Calculated properties

Task: estimate the r²SCAN+rVV10 result for NaPdBr4 (P21/c).
Answer: density 4.67 g/cm³, cohesive energy 2.69 eV/atom and states at Fermi level 0.337 per eV per atom

Q: What does r²SCAN give for TlAuS2 (thallium gold sulfide) (#14)?
A: The formation energy is -0.24 eV per atom.

Task: estimate the PBE result for La2Au2InSb (I-42d).
Answer: magnetic moment 0.00 μB per atom

Q: What does PBE give for the La-Pt-Pb compound LaPtPb (#189)?
A: The density is 11.80 g/cm³, the energy above competing phases is -15 meV/atom, the cohesive energy is 5.11 eV/atom and the states at Fermi level is 0.44 per eV per atom.

Task: estimate the r²SCAN result for Ni4Zn5Sb4 (nickel zinc antimonide) (#215).
Answer: magnetic moment 0.00 μB per atom

Q: What does r²SCAN+U give for LaBiFe2O6 (Imm2)?
A: The largest atomic moment is 3.92 μB, the magnetisation is 0.00 T and the lead of parallel spins over the best other order is -228.7 meV per magnetic atom.

Q: What does r²SCAN+rVV10 give for SiNF (#156)?
A: The formation energy is -2.11 eV per atom.

Q: What does r²SCAN give for ScNbN2 (scandium niobium nitride) (#194)?
A: The density is 6.38 g/cm³, the energy above competing phases is -119 meV/atom and the cohesive energy is 6.88 eV/atom.